Calculated properties

formula	case	theory	remark	result
otherwise clean GaN(10-10) surface	reaction N2H4(g) + C2H5* → N2H3* + C2H6(g) (exchange with a surface group; the molecule's H atom bonds to the surface group's C atom, and the rest of the molecule stays on the surface) at a surface Ga atom, next to an H-covered N atom, in-plane cell area 1.32 nm²	ωB97M-V//r2SCAN+rVV10	not checked against measurements	activation barrier relative to the adsorbed state 2.21 eV; transition state energy with respect to the isolated reactants 0.09 eV; backward barrier from the adsorbed products 0.96 eV
bare Co(0001)	reaction H2O → OH* + H* (dissociative adsorption), 0.84 nm² cell	RPBE//r2SCAN+rVV10	r2SCAN+rVV10 missed its lab check on barriers	activation barrier relative to the adsorbed state 1.12 eV; transition state energy with respect to the isolated reactants 1.08 eV; activation energy for the back reaction 1.36 eV
α-cristobalite SiO2(101) with 4.9 single silanols per nm²	reaction O-Si(OMe)3* + H2O → O-Si(OH)(OMe)2* + MeOH (co-reactant's ligand exchange; following O-H* + Si(OMe)4 → O-Si(OMe)3* + MeOH; the grafted Si is bonded to one O of the surface), 1.63 nm² cell	RPBE//r2SCAN+rVV10	r2SCAN+rVV10 missed its lab check on barriers; a higher saddle may lie on the way	energy barrier relative to the adsorbed reactants 1.65 eV; ETS relative to the separated reactants 1.27 eV; backward activation energy from the adsorbed product complex 1.30 eV
β-Si3N4(0001) with 6.0 NH2 and 6.0 NH per nm²	etch step (*N)2(*NH)Ge(NH2) + HF(g) + H2O(g) → (*N)2(*NH)GeF + H2O(g) + NH3(g) (HF replacing NH2, with H2O as the proton's relay; Ge in place of the reacting Si atom), 1.50 nm² cell	r2SCAN+rVV10	this method missed its lab check on barriers	activation barrier relative to the adsorbed reactants 0.93 eV
hydroxylated α-Al2O3(0001), with 15.3 bridging OH per nm²	reaction O-AlMe(OiPr)* + N2O → O-Al(OMe)(OiPr)* + N2 (oxidant's insertion; following O-H* + AlMe2(OiPr) → O-AlMe(OiPr)* + CH4; the grafted Al is bonded to one O and one OH of the surface), 1.37 nm² cell	RPBE//r2SCAN+rVV10	not checked against measurements	energy barrier relative to the adsorbed reactants 1.67 eV; ETS relative to the separated reactants 1.77 eV; backward activation energy from the adsorbed product complex 4.44 eV; effective barrier with desorption included (largest climb from any state to a later one along the reaction path) 1.77 eV
InP(110) at zero adsorbate coverage	etch step *In + *PH2 + HBr(g) → *In-Br + PH3(g) (HBr turning PH2 into PH3; once the site has reacted with 2 HBr), 1.47 nm^2 surface supercell	ωB97M-V//r2SCAN+rVV10	not checked against measurements; a lower path may exist; the reference surface relaxed to a lower form	activation barrier relative to the adsorbed state 0.16 eV; TS energy relative to separated reactants -0.21 eV; backward barrier from the adsorbed product state 1.73 eV
hydrogen-passivated germanium (001) surface with 2×1 periodicity	reaction SiH2Cl2(g) + H* → SiH2Cl* + HCl(g) (exchange with a surface group; the molecule's Si atom gives one of its own H atoms to the leaving group, and takes the surface's) at a surface Sn atom next to Ge, periodic surface cell, 2.56 nm²	ωB97M-V//r2SCAN+rVV10 with a CCSD(T) cluster correction	not checked against measurements	activation barrier relative to the adsorbed state 1.86 eV; transition state energy with respect to the isolated reactants 1.52 eV; reverse activation energy from an intermediate 1.68 eV; overall reaction barrier, maximum energy rise from any state to a subsequent state, including product desorption 1.86 eV
H/Ge(111) at a coverage of one H on every top-layer Ge atom	etch step (*Ge)2GeF2 + HF(g) + HF(g) → (*Ge)GeF3 + *GeH + HF(g) (HF breaking the Ge-Ge back bond, with a second HF as the proton's relay; once the site has reacted with 1 HF), supercell cross-section 1.25 nm²	HSE06-D3(BJ)//r2SCAN+rVV10 with a ωB97M-V cluster correction	r2SCAN+rVV10 missed its lab check on barriers; a lower path may exist	activation barrier relative to the adsorbed reactants 2.83 eV; barrier height relative to the separated reactants 1.97 eV; backward barrier from the surface-bound products 2.37 eV
Ta(110) surface, no adsorbates or surface termination groups	reaction GaMe3 → GaMe2* + Me* (dissociative adsorption), periodic surface cell, 1.23 nm²	r2SCAN+rVV10	this method missed its lab check on barriers	activation barrier relative to the adsorbed state 0.08 eV; transition state energy with respect to the isolated reactants -2.07 eV; activation energy for the back reaction 1.16 eV
otherwise H-covered Si(110)	reaction Si(SiH3)4(g) → Si(SiH3)3* + SiH3* (dissociative adsorption) at two bonded surface atoms (bare Si and bare Si), 1.25 nm² cell	HSE06-D3(BJ)//r2SCAN+rVV10	r2SCAN+rVV10 missed its lab check on barriers	energy barrier relative to the adsorbed reactants 0.61 eV; ETS relative to the separated reactants -0.34 eV; backward energy barrier 2.34 eV; effective activation barrier E_eff (maximum height of any state above any preceding state) 0.61 eV
LaF3(0001)	ligand transfer F* + SiHCl3 → Cl* + SiHFCl2, which hands Cl to a top La atom (originally bonded to 9 F), 1.33 nm² cell	ωB97M-V//r2SCAN+rVV10	r2SCAN+rVV10 missed its lab check on barriers; a higher saddle may lie on the way; other bonds change too	activation barrier relative to the adsorbed state 0.20 eV; TS energy relative to separated reactants -0.61 eV; backward barrier from the adsorbed product state 0.64 eV
bare monoclinic HfO2(-111)	reaction TaCl5 → TaCl4* + Cl* (dissociative adsorption), slab area 1.31 nm² per cell	HSE06-D3(BJ)//r2SCAN+rVV10	r2SCAN+rVV10 missed its lab check on barriers	energy barrier relative to the adsorbed reactants 0.46 eV; ETS relative to the separated reactants -3.32 eV; backward energy barrier 0.74 eV
Ru(10-10) with 1.1 F/nm² on the terrace	etch step *Ru + *F → RuF(g) (the Ru is an adatom, and takes F from the terrace), 0.92 nm^2 surface supercell	r2SCAN+rVV10	not checked against measurements; its electronic state is in doubt; r2SCAN+rVV10's magnetism here may be an artefact; the saddle may be that of another motion	activation energy barrier 0.21 eV; backward barrier from the adsorbed product state 0.16 eV
GaN(10-10), otherwise clean, with a single In in the closest top site of the same kind not bonded to the site	reaction CH3* + H* → CH4(g) (recombinative desorption) at two bonded surface atoms (Ga-CH3 and N-H), periodic surface cell, 1.32 nm²	HSE06-D3(BJ)//r2SCAN+rVV10	r2SCAN+rVV10 missed its lab check on barriers	barrier height 2.46 eV; backward barrier from the adsorbed products 1.01 eV
C(100)-(2×1):F diamond with one F per dimer C	etch step (*C)2(*CF)CF + HF(g) → (*C)(*CF)CF2 + *CH (HF breaking the C-C back bond), supercell cross-section 1.01 nm²	rev-vdW-DF2//r2SCAN+rVV10	r2SCAN+rVV10 missed its lab check on barriers	activation barrier relative to the adsorbed reactants 6.78 eV; barrier height relative to the separated reactants 6.71 eV; energy barrier for the reverse reaction 2.02 eV; effective activation energy Ea,eff (greatest rise from any state to any later state) 6.78 eV
2×1-reconstructed 3C-SiC(001) surface, otherwise fully H-terminated	reaction SiHCl(g) → SiHCl* (addition to dangling bonds; the Si atom bridges the two sites) at the two atoms of one dimer (bare Si and bare Si), periodic surface cell, 1.52 nm²	r2SCAN+rVV10	this method missed its lab check on barriers; no saddle was found	forward barrier from the beginning of the reaction path 0.00 eV
Si0.5Ge0.5(100) with Si–OH and Ge–H on every dimer, alternating between the two sides of the row	etch step (*GeH)(*Si)2Si(OH) + HBr(g) → (*GeH)(*Si)2SiBr + H2O(g) (HBr replacing OH), reacting Si initially bonded to O (1.66 Å), Si (2.35 Å), Si (2.36 Å) and Ge (2.47 Å), breaking the 1.66 Å bond, cell area 1.22 nm²	HSE06-D3(BJ)//r2SCAN+rVV10 with a CCSD(T) cluster correction	r2SCAN+rVV10 missed its lab check on barriers; one random arrangement of the alloy	activation barrier relative to the adsorbed reactants 0.75 eV; barrier height relative to the separated reactants 0.36 eV; backward barrier from the surface-bound products 1.06 eV
bare rutile GeO2(110) slab	etch step SOCl2(g) → Cl (on 1 Ge) + SOCl (on 1 Ge and 1 O) (SOCl2 breaking its S-Cl bond), supercell cross-section 1.07 nm²	HSE06-D3(BJ)//r2SCAN+rVV10	not checked against measurements; sensitive to the slab's thickness	activation barrier relative to the adsorbed reactants 0.27 eV; barrier height relative to the separated reactants -0.80 eV; energy barrier for the reverse reaction 0.93 eV; effective activation energy Ea,eff (greatest rise from any state to any later state) 0.27 eV
PbF2(111) in the β phase	ligand transfer F* + HCl → Cl* + HF, which hands Cl to a top Pb atom (originally bonded to 7 F), 1.35 nm^2 surface supercell	r2SCAN+rVV10	this method missed its lab check on barriers; a higher saddle may lie on the way; may include a rearrangement of the surface; no saddle was found; other bonds change too	barrier height measured from the initial state of the reaction path 0.72 eV
clean (110)-oriented AlAs surface	reaction As(CH3)3(g) → As(CH3)2* + CH3* (dissociative adsorption; As(CH3)2 goes to the As atom and CH3 to the Al atom) at two bonded surface atoms (bare Al and bare As), slab area 1.36 nm² per cell	RPBE//r2SCAN+rVV10	r2SCAN+rVV10 missed its lab check on barriers	energy barrier relative to the adsorbed reactants 1.99 eV; ETS relative to the separated reactants 1.57 eV; backward energy barrier 1.62 eV
hydroxylated wurtzite ZnO(10-10), with 3.0 terminal OH, 3.0 bridging OH and 3.0 H2O per nm²	etch step *Zn + *OH + HF(g) + H2O(g) → *Zn-F + H2O(g) + H2O(g) (HF turning OH into H2O, with H2O as the proton's relay), 1.34 nm² cell	r2SCAN+rVV10	not checked against measurements	activation barrier relative to the adsorbed reactants 0.24 eV; barrier height relative to the separated reactants -1.19 eV; backward barrier from the surface-bound products 0.30 eV; effective barrier (largest energy rise from an earlier to a later state along the pathway, including desorption) 1.16 eV
TiN(111), with a full layer of NH in the places of the next N	reaction N-Ti(C5H5)(NMe2)2* + NH3 → N-Ti(C5H5)(NH2)(NMe2)* + HNMe2 (co-reactant's ligand exchange; following N-H* + TiCp(NMe2)3 → N-Ti(C5H5)(NMe2)2* + HNMe2; the grafted Ti is bonded to one N of the surface), periodic surface cell, 0.93 nm²	rev-vdW-DF2//r2SCAN+rVV10	r2SCAN+rVV10 missed its lab check on barriers; a higher saddle may lie on the way	activation barrier relative to the adsorbed state 1.17 eV; transition state energy with respect to the isolated reactants 0.72 eV; backward barrier from the adsorbed products 1.02 eV
W(110), with half a layer of O in threefold hollows (2×1)	reaction N2H4 → NHNH2* + H* (dissociative adsorption), 1.13 nm² cell	r2SCAN+rVV10	this method missed its lab check on barriers	activation barrier relative to the adsorbed state 0.66 eV; transition state energy with respect to the isolated reactants -1.02 eV; activation energy for the back reaction 0.41 eV
H-covered GaP(001)-2×2	reaction Si2H6(g) + H* → SiH3* + SiH4(g) (exchange with a surface group; the molecule's Si atom bonds to the surface group's H atom, and the rest of the molecule stays on the surface) at a surface P atom, one H on each dimer, 1.18 nm² cell	HSE06-D3(BJ)//r2SCAN+rVV10	not checked against measurements	energy barrier relative to the adsorbed reactants 1.86 eV; ETS relative to the separated reactants 1.19 eV; backward activation energy from the adsorbed product complex 1.27 eV; effective barrier with desorption included (largest climb from any state to a later one along the reaction path) 1.86 eV
hydroxylated monoclinic ZrO2(001), with 7.5 bridging OH per nm²	reaction O-H* + SiH3(NiPr2) → O-SiH3* + HNiPr2 (first ligand exchange), slab area 1.07 nm² per cell	RPBE//r2SCAN+rVV10	r2SCAN+rVV10 missed its lab check on barriers; other bonds change too; the saddle may be that of another motion	activation barrier, largest rise from a minimum to a saddle 0.52 eV; ETS relative to the separated reactants 1.03 eV; Ea,rev, largest minimum-to-saddle rise 0.83 eV; effective barrier with desorption included (largest climb from any state to a later one along the reaction path) 1.03 eV
Cu(111) surface, no adsorbates or surface termination groups	reaction F* + SiF3* → SiF4 (ligand's removal by a reducing agent's fragment; following SiF4 → SiF3* + F*; the grafted Si is bonded to two Cu of the surface), periodic surface cell, 0.88 nm²	r2SCAN+rVV10	not checked against measurements	barrier height 0.34 eV; backward barrier from the adsorbed products 0.17 eV
non-crystalline Hf2Si2O5N2	reaction Si-N + HBr → Si-Br + H-N of one molecule with one Si-N bond, at one 1.75 Å bond picked for a low transition state and as typical, with the attacked Si bonded to 2 O and 2 N, and the leaving N to 3 Si at angles of 110° and 120° to the bond	r2SCAN on r2SCAN+rVV10 geometries	barely checked against measurements; a learned potential made the glass; other bonds change too; probably about 0.2 eV too low, to judge by coupled cluster on molecules; the search is unsure in glasses with a metal; includes the molecule's move from another atom, where it may react more easily; the attacked bond doesn't fully break; a higher saddle may lie on the way	E_act with respect to the molecule's most favorable state next to the bond 0.41 eV
bare zinc-blende ZnS(110)	etch step CF3I(g) → CF3 (on 1 S) + I (on 1 Zn) (CF3I breaking its C-I bond), 1.22 nm^2 surface supercell	HSE06-D3(BJ)//r2SCAN+rVV10	not checked against measurements	activation barrier relative to the adsorbed state 2.20 eV; TS energy relative to separated reactants 1.53 eV; energy barrier for the back reaction 2.61 eV; max_(i<j) (Ej − Ei) along the reaction path 2.20 eV
amorphous Al2SiO5	reaction Si-O + H2 → Si-H + H-O of one molecule with one Si-O bond, at the bond with the lowest transition state found	r2SCAN+rVV10	barely checked against measurements; a learned potential made the glass; probably about 0.2 eV too low, to judge by coupled cluster on molecules; the search is unsure in glasses with a metal; the attacked bond doesn't fully break	E_act with respect to the molecule's most favorable state next to the bond 1.34 eV
otherwise clean InN(10-10) surface	reaction Ga(C2H5)3(g) + NH2* → NH(Ga(C2H5)2)* + C2H6(g) (exchange with a surface group; the two bonds swap partners) at a surface In atom, next to an H-covered N atom, in-plane cell area 1.61 nm²	HSE06-D3(BJ)//r2SCAN+rVV10	not checked against measurements; a higher saddle may lie on the way; other bonds change too; the surface rearranged as it relaxed	energy barrier measured from an intermediate 2.96 eV; transition state energy with respect to the isolated reactants -0.16 eV; reverse activation energy from an intermediate 1.99 eV; overall reaction barrier, maximum energy rise from any state to a subsequent state, including product desorption 3.06 eV
LiF(100)	ligand transfer F* + SiHCl(CH3)2 → H* + SiFCl(CH3)2, which hands H to a top Li atom (originally bonded to 5 F), 1.18 nm² cell	ωB97M-V//r2SCAN+rVV10	r2SCAN+rVV10 missed its lab check on barriers; a lower path may exist; a surface atom is also pulled from its site; the saddle may be that of another motion	activation barrier relative to the adsorbed state 2.76 eV; TS energy relative to separated reactants 2.42 eV; backward barrier from the adsorbed product state 0.10 eV
amorphous SiO_x (x = 1.75) in a supercell of composition Si40O70	reaction Si-Si + H2 → Si-H + H-Si of one molecule with one Si-Si bond, at the bond with the most stable TS found	rev-vdW-DF2 on r2SCAN+rVV10 geometries	barely checked against measurements; the glass is a bond-switching model; probably about 0.2 eV too low, to judge by coupled cluster on molecules	E_act with respect to the molecule's most favorable state next to the bond 2.51 eV